SiO2(101) (α-cristobalite, 4.9 single silanols/nm²), band of the symmetric Hf-C stretch of CH bonded to two C and Hf (mixed with the skeletal bend at Hf bonded to five C and three O; one mode per cell) at the reacting site after the step O-Hf(C5H5)(NMe2)(OH)* + H2O → O-Hf(C5H5)(OH)2* + HNMe2 (earlier: HfCp(NMe2)3 binds at O-H and loses NMe2 as HNMe2, then H2O replaces the grafted group's NMe2 with OH, releasing HNMe2), 1.6 nm² supercell by DFT (PBEsol) (remark: the product may have lower forms) => average length of the stretching bonds 2.499 Å